crystal & case & functional & remark & kinetic energy of the reflected Ar [eV] & share of its energy that the reflected Ar keeps [%] & exit angle of the reflected Ar (from the normal) [degrees] & scattering angle of the reflected Ar (from its incident direction) [degrees] \\
\hline
pristine molybdenum (110) surface & one impact of a neutral 75 eV Ar atom, normal incidence, impact line 0.87 Å from a top Mo atom and 0.84 Å from another Mo atom 2.1 Å below the top, slab at 0 K & r2SCAN molecular dynamics & one trajectory, not a mean & 2.37 & 3.2 & 13 & 167 \\